CoPd3Ni4 (P4/mmm) | MACE-MPA-0 (machine-learned potential) | lowest zone-center optical phonon frequency (negative if imaginary) 71.87 cm-1
ScAlN2 (P-4m2), +1% biaxial strain in the (001) plane | SCAN | mean atomic volume 12.4 Å³ per atom
CsSnTe₃ (P-1) | GGA-PBEsol (remark: doubtful) | harmonic average of the effective mass of holes over crystal directions 0.862 m0
ScVO₄ (scandium vanadate) (Cmcm) | r²SCAN+rVV10 (remark: doubtful) | harmonic average of the effective mass of holes over crystal directions 1.979 m0
SrVNO2 (Ima2), on the lattice of SrNbNO2 | GGA-PBEsol | lowest zone-center optical phonon frequency (negative if imaginary) -267.9 cm-1
Si3CGe2 (I-4m2), -1.2% uniaxial strain along [110] | GFN1-xTB (tight binding) (remark: without LO-TO splitting) | maximum zone-center phonon frequency (no LO-TO splitting) 462 cm-1
AgCu₂AuSn₂ (I4mm), +5.4% shear strain between [110] and [001] | HSE | calculated band gap 0.00 eV
Ba2P (Pnnm) | PET-OMat-S (machine-learned potential) | mean atomic volume 46.2 Å³ per atom
Hf₃In₃Al₂ (P-62m) | GGA-PBEsol | enthalpy of formation -0.24 eV per atom
Ba₄Hf₃O₁₀ (I4/mmm), at 8 GPa | r²SCAN | calculated direct band gap 4.272 eV
Sc3Al2AgSe8 (R3m) | DD-RSH-CAM+SOC | calculated direct band gap 1.182 eV
Hf₃NbNi₂ (Fmm2) | r²SCAN+rVV10 | mean atomic volume 16.9 Å³ per atom